Simulation summary

Calculations on rhombohedral CoNi2Sn4 (No. 166) with HSE12s yield a density of states within about 0.4 eV of the Fermi energy of 0.392 states/eV per atom.
Calculations on monoclinic Ti5Se8 (No. 12) with v2-sregTM yield a density of states within about 0.4 eV of the Fermi energy of 0.689 states/eV per atom.
With r2SCAN meta-GGA, we obtain for hexagonal YNi3Si2 (No. 191) a density of states within about 0.4 eV of the Fermi energy of 0.606 states/eV per atom.
With r2SCAN meta-GGA, we obtain for Bi substituting for Se (site 2 of 8) in V9Se8 (P1) (1 in 16) a density of states within about 0.4 eV of the Fermi energy of 0.631 states/eV per atom.